DFT results

β-Si3N4(0001) with surface densities of 6.0 nm⁻² for NH2 and 6.0 nm⁻² for NH, band of the antisymmetric Si-Cl stretch of Cl bonded to Si (mixed with the symmetric Si-N stretch of NH bonded to two Si; 2 modes per cell) at the reacting site after the step N-H* + SiCl4 → N-SiCl3* + HCl, simulation cell of 1.5 nm² | r2SCAN+rVV10 (remark: such values missed their lab check in r2SCAN+rVV10; the product may have lower forms; less sure, as it couples to atoms that were held) | position of the band's lowest-lying mode in the harmonic approximation 566 cm^-1 | highest harmonic frequency in the band 572 cm^-1
OH-terminated α-cristobalite SiO2(101) with 4.9 single Si-OH groups per nm², band of the rock of CH3 bonded to N (the highest in wavenumber of 3 such; 3 modes per cell) at the reacting site before the step O-Mo(NMe2)3* → O-MoH(NMe2)2* + MeN=CH2 (earlier: Mo(NMe2)4 binds at O-H and loses NMe2 as HNMe2), simulation cell of 1.6 nm² | r2SCAN+rVV10 (remark: such values missed their lab check in r2SCAN+rVV10) | position of the band's lowest-lying mode in the harmonic approximation 1249 cm^-1 | highest harmonic frequency in the band 1262 cm^-1
NH2/H-terminated AlN(10-10) (one NH2 on each surface Al, one H on each surface N), band of the antisymmetric Al-N stretch of NH bonded to three Al (2 modes per cell) at the reacting site after the step N-H* + N-Hf(NH2)3* → (N)2Hf(NH2)2* + NH3 (earlier: HfCl4 binds at N-H and loses Cl as HCl, then NH3 replaces the grafted group's Cl with NH2, releasing HCl (three times)), simulation cell of 0.9 nm² | r2SCAN+rVV10 (remark: the product may have lower forms; less sure, as it couples to atoms that were held) | position of the band's lowest-lying mode in the harmonic approximation 681 cm^-1 | highest harmonic frequency in the band 687 cm^-1
OH-terminated α-Al2O3(0001) with 15.3 bridging OH nm⁻², band of the umbrella of CH3 bonded to Si (2 modes per cell) at the reacting site before the step O-H* + O-SiMe2(NMe2)* → (O)2SiMe2* + HNMe2 (earlier: SiMe2(NMe2)2 binds at O-H and loses NMe2 as HNMe2), simulation cell of 1.4 nm² | r2SCAN+rVV10 (remark: such values missed their lab check in r2SCAN+rVV10) | position of the band's lowest-lying mode in the harmonic approximation 1242 cm^-1 | highest harmonic frequency in the band 1254 cm^-1
bare Ge(001) slab with the (2×1) reconstruction, band of the bend of GeH bonded to three Ge (2 modes per cell) at the reacting site after the step AsH3(g) → AsH2* + H* (at the two atoms of one dimer (bare Ge and bare Ge)), simulation cell of 2.6 nm² | r2SCAN+rVV10 (remark: the product may have lower forms) | position of the band's lowest-lying mode in the harmonic approximation 545 cm^-1 | highest harmonic frequency in the band 562 cm^-1
clean Ir(111), band of the torsion of CH3 bonded to N (mixed with the skeletal bend at Ti bonded to three Ir and three N; 5 modes per cell) at the reacting site after the step Ti(NMe2)4 → Ti(NMe2)3* + NMe2*, simulation cell of 1.0 nm² | r2SCAN+rVV10 (remark: such values missed their lab check in r2SCAN+rVV10; the product may have lower forms) | position of the band's lowest-lying mode in the harmonic approximation 307 cm^-1 | highest harmonic frequency in the band 383 cm^-1
one-third dissociated H2S monolayer on zinc-blende ZnS(110) (one molecule per surface Zn, fragments SH and H), band of the umbrella of CH3 bonded to Si (3 modes per cell) at the reacting site after the step S-H* + SiMe3(NMe2) → S-SiMe3* + HNMe2, simulation cell of 1.2 nm² | r2SCAN+rVV10 (remark: the product may have lower forms) | position of the band's lowest-lying mode in the harmonic approximation 1259 cm^-1 | highest harmonic frequency in the band 1272 cm^-1 | harmonic IR band position for out-of-plane polarization 1267 cm^-1 | ν̃_harm for in-plane polarised light 1262 cm^-1
amorphous InGaZnO4 surface carrying 6.9 × 10¹⁴ OH/cm², band of the skeletal bend at Al bonded to C and three O (the lower in wavenumber of 2 such; 2 modes per cell) at the reacting site before the step O-AlMe(OiPr)* + H2O → O-Al(OH)(OiPr)* + CH4 (earlier: AlMe2(OiPr) monomer binds at O-H and loses Me as CH4), simulation cell of 1.2 nm² | r2SCAN+rVV10 (remark: such values missed their lab check in r2SCAN+rVV10; one small patch, and a learned potential made the glass) | position of the band's lowest-lying mode in the harmonic approximation 430 cm^-1 | highest harmonic frequency in the band 445 cm^-1
otherwise H-covered Si(110), band of the bend of SiH bonded to three Si (4 modes per cell) at the reacting site after the step SiHCl3(g) → SiHCl2* + Cl* (at two bonded surface atoms (bare Ge and bare Ge)), 1.3 nm² cell | r2SCAN+rVV10 (remark: the product may have lower forms) | position of the band's lowest-lying mode in the harmonic approximation 607 cm^-1 | highest harmonic frequency in the band 645 cm^-1
OH/H-terminated GaAs(110) (one OH on each surface Ga, one H on each surface As), band of the rock of CH3 bonded to Si (mixed with the antisymmetric Si-C stretch of CH3 bonded to Si; the 2nd highest in wavenumber of 3 such; 2 modes per cell) at the reacting site after the step O-H* + SiMe3(NMe2) → O-SiMe3* + HNMe2, simulation cell of 1.4 nm² | r2SCAN+rVV10 (remark: the product may have lower forms) | position of the band's lowest-lying mode in the harmonic approximation 746 cm^-1 | highest harmonic frequency in the band 757 cm^-1
clean Rh(111), band of the rock of CH3 bonded to three Rh (2 modes per cell) at the reacting site after the step InMe3 → InMe2* + Me*, simulation cell of 1.0 nm² | r2SCAN+rVV10 (remark: such values missed their lab check in r2SCAN+rVV10; the product may have lower forms) | position of the band's lowest-lying mode in the harmonic approximation 459 cm^-1 | highest harmonic frequency in the band 466 cm^-1
clean Ru(0001), band of the bend of CH bonded to two C and Co (mixed with the skeletal bend at CH bonded to two C and Co; the 6th highest in wavenumber of 6 such; 5 modes per cell) at the reacting site after the step CoCp(CO)2 → Co(C5H5)(CO)* + CO*, simulation cell of 1.0 nm² | r2SCAN+rVV10 (remark: such values missed their lab check in r2SCAN+rVV10; the product may have lower forms) | position of the band's lowest-lying mode in the harmonic approximation 824 cm^-1 | highest harmonic frequency in the band 856 cm^-1
Si0.5Ge0.5(100) dimer row with OH on Si and H on Ge in every dimer, alternating side to side, band of the torsion of OH bonded to Si (2 modes per cell) at the reacting site after the step O-H* + MoO2Cl2 → O-MoO2Cl* + HCl, simulation cell of 1.2 nm² | r2SCAN+rVV10 (remark: one random arrangement of the alloy; the product may have lower forms) | position of the band's lowest-lying mode in the harmonic approximation 406 cm^-1 | highest harmonic frequency in the band 428 cm^-1
bare MgO(100) surface, band of the antisymmetric deformation of CH3 bonded to Mg and Si (mixed with the antisymmetric deformation of CH3 bonded to N; antisymmetric deformation of CH3 bonded to Si; 3 modes per cell) at the reacting site after the step SiMe3(NMe2) → SiMe3* + NMe2*, simulation cell of 1.4 nm² | r2SCAN+rVV10 (remark: such values missed their lab check in r2SCAN+rVV10; the product may have lower forms) | position of the band's lowest-lying mode in the harmonic approximation 1446 cm^-1 | highest harmonic frequency in the band 1457 cm^-1
clean Ta(110), band of the C-C stretch of CH bonded to two C and Ru (mixed with the bend of CH bonded to two C and Ru; the higher in wavenumber of 2 such; 2 modes per cell) at the reacting site after the step RuCp2 → Ru(C5H5)* + C5H5*, simulation cell of 1.2 nm² | r2SCAN+rVV10 (remark: such values missed their lab check in r2SCAN+rVV10; the product may have lower forms) | position of the band's lowest-lying mode in the harmonic approximation 1363 cm^-1 | highest harmonic frequency in the band 1367 cm^-1